## tetragonal TiMoRu3Ir3 (P4mm)
vdW-DF2 results
density of states N(E) averaged over approximately EF ± 0.2 eV: 0.973 states/eV per atom

## orthorhombic FeCoPtNi (Pmmm)
r2SCAN results
density of states N(E) averaged over approximately EF ± 0.2 eV: 0.467 states/eV per atom
average electron speed at the Fermi level: 4.588 10⁵ m/s
near-EF spin polarization: -37.92 %
largest on-site spin moment: 3.141 Bohr magnetons

## rhombohedral MoRh (R-3m), biaxially strained by +2% in the (0001) plane
PBEsol results
remark: doubtful
density of states N(E) averaged over approximately EF ± 0.2 eV: 0.916 states/eV per atom
average electron speed at the Fermi level: 5.882 10⁵ m/s
strain energy: 20.25 meV per atom
mean in-plane stress (negative in compression): 11.06 GPa

## tetragonal Pb2FeNbO6 (P4/mmm)
PBEsol results
density of states N(E) averaged over approximately EF ± 0.2 eV: 0.323 states/eV per atom
near-EF spin polarization: -48.20 %
largest on-site spin moment: 2.939 Bohr magnetons
experimental value: PbFe0.5Nb0.5O3 (alloy, rhombohedral perovskite, R3): ordered moment 0.8 μB (polycrystal, for Fe, 77 K, neutron diffraction)

## cubic BaTaO3 (Pm-3m)
PW91 results
remark: doubtful
density of states N(E) averaged over approximately EF ± 0.2 eV: 0.245 states/eV per atom

## trigonal RuCo2 (P-3m1)
LDA results
density of states N(E) averaged over approximately EF ± 0.2 eV: 1.544 states/eV per atom
average electron speed at the Fermi level: 3.130 10⁵ m/s
near-EF spin polarization: -21.22 %
largest on-site spin moment: 1.325 Bohr magnetons

## orthorhombic FeCo3 (Pmm2), biaxially strained by +1% in the (001) plane
PBE results
density of states N(E) averaged over approximately EF ± 0.2 eV: 1.120 states/eV per atom
average electron speed at the Fermi level: 2.223 10⁵ m/s
near-EF spin polarization: -60.19 %
largest on-site spin moment: 2.449 Bohr magnetons

## C15 ZrMn2 (Fd-3m)
WC results
density of states N(E) averaged over approximately EF ± 0.2 eV: 1.117 states/eV per atom
near-EF spin polarization: 39.43 %
largest on-site spin moment: 0.831 Bohr magnetons

## orthorhombic ordered In0.5Ga0.5Sb (Pmmn), under 6 GPa
RPBE results
density of states N(E) averaged over approximately EF ± 0.2 eV: 0.407 states/eV per atom

## C54 TiSi2, under uniaxial strain of +1% in the [001] direction
PBE results
density of states N(E) averaged over approximately EF ± 0.2 eV: 0.380 states/eV per atom
uniaxial stress σ (positive in tension): 3.741 GPa

## hexagonal MoVS4 (P-6m2)
LDA results
density of states N(E) averaged over approximately EF ± 0.2 eV: 0.513 states/eV per atom
largest on-site spin moment: 0.000 Bohr magnetons

## cubic Sr2MoReO6 (Fm-3m)
SCAN results
density of states N(E) averaged over approximately EF ± 0.2 eV: 0.325 states/eV per atom

## hexagonal Hf2P (P-62m), biaxially strained by +1.5% in the (0001) plane
MS2 results
density of states N(E) averaged over approximately EF ± 0.2 eV: 0.790 states/eV per atom

## hexagonal InBi (P63mc)
PBEsol results
remark: doubtful
density of states N(E) averaged over approximately EF ± 0.2 eV: 0.061 states/eV per atom

## Y3TiO6 (P-62m), +2% biaxial strain in the (0001) plane
r2SCAN+rVV10 results
density of states N(E) averaged over approximately EF ± 0.2 eV: 0.380 states/eV per atom
near-EF spin polarization: 76.10 %
largest on-site spin moment: 0.663 Bohr magnetons

## rhombohedral MgCuPCl (R3m)
PBE results
density of states N(E) averaged over approximately EF ± 0.2 eV: 0.265 states/eV per atom
average electron speed at the Fermi level: 6.211 10⁵ m/s

## tetragonal SrCdVO4 (I4mm)
PBEsol results
density of states N(E) averaged over approximately EF ± 0.2 eV: 0.355 states/eV per atom
near-EF spin polarization: 78.85 %
largest on-site spin moment: 0.760 Bohr magnetons

## hexagonal TaPbS2 (P63/mmc)
r2SCAN results
remark: doubtful
density of states N(E) averaged over approximately EF ± 0.2 eV: 0.356 states/eV per atom

## SrYIr4C4 (F222)
PBEsol results
density of states N(E) averaged over approximately EF ± 0.2 eV: 0.441 states/eV per atom

## trigonal CoNi2Si6 (P-3m1), biaxially strained by +1% in the (0001) plane
SCAN results
density of states N(E) averaged over approximately EF ± 0.2 eV: 0.177 states/eV per atom

## cubic GaHg (P213)
LDA results
density of states N(E) averaged over approximately EF ± 0.2 eV: 0.449 states/eV per atom

## rhombohedral Fe2O3 (R-3c)
r2SCAN results
density of states N(E) averaged over approximately EF ± 0.2 eV: 0.913 states/eV per atom
near-EF spin polarization: -33.57 %
largest on-site spin moment: 3.038 Bohr magnetons
experimental value: Fe2O3 (α, corundum, R-3c): ordered moment 5 μB (for Fe, approximate, neutron diffraction)

## NaTl (Fd-3m), +3% biaxial strain in the (110) plane
r2SCAN results
density of states N(E) averaged over approximately EF ± 0.2 eV: 0.366 states/eV per atom
average electron speed at the Fermi level: 6.347 10⁵ m/s

## monoclinic Zn2Si2S3Te3 (C2/m), shear strain of +4.5% between the [001] and [010] directions
PBEsol results
density of states N(E) averaged over approximately EF ± 0.2 eV: 0.277 states/eV per atom
strain energy: 3.035 meV per atom
τ_shear: 0.968 GPa

## orthorhombic AgInO2 (Pmc21), lattice parameters set to AgBiO2 values
LDA results
remark: doubtful: it relaxed to a cell whose proportions differ from the given one's by over 8%
density of states N(E) averaged over approximately EF ± 0.2 eV: 0.360 states/eV per atom

## tetragonal MnCo2Pd (P4mm)
PBE results
density of states N(E) averaged over approximately EF ± 0.2 eV: 0.732 states/eV per atom
average electron speed at the Fermi level: 3.046 10⁵ m/s
near-EF spin polarization: -51.36 %
largest on-site spin moment: 3.499 Bohr magnetons

## CsCl-type SiRu (Pm-3m)
PBE results
remark: doubtful
density of states N(E) averaged over approximately EF ± 0.2 eV: 0.116 states/eV per atom

## hexagonal TiReS4 (P-6m2), under 2 GPa
PBE+D3(BJ) results
density of states N(E) averaged over approximately EF ± 0.2 eV: 0.694 states/eV per atom
near-EF spin polarization: 30.96 %
largest on-site spin moment: 0.202 Bohr magnetons

## orthorhombic In3NAs2 (Immm)
SCAN results
density of states N(E) averaged over approximately EF ± 0.2 eV: 0.238 states/eV per atom

## orthorhombic FeCoPdNi (Pmmm), under uniaxial strain of -1.5% in the [010] direction
r2SCAN results
density of states N(E) averaged over approximately EF ± 0.2 eV: 0.445 states/eV per atom
average electron speed at the Fermi level: 4.755 10⁵ m/s
near-EF spin polarization: -37.79 %
largest on-site spin moment: 3.113 Bohr magnetons

## trigonal CdSiAsCl (P3m1), under 6 GPa
LDA results
density of states N(E) averaged over approximately EF ± 0.2 eV: 0.371 states/eV per atom

## rhombohedral Zr4MoC5 (R-3m), +2.4% axial strain along [0001] at fixed cross-section
r2SCAN results
density of states N(E) averaged over approximately EF ± 0.2 eV: 0.212 states/eV per atom
strain energy: 10.16 meV per atom
uniaxial stress σ (positive in tension): 11.01 GPa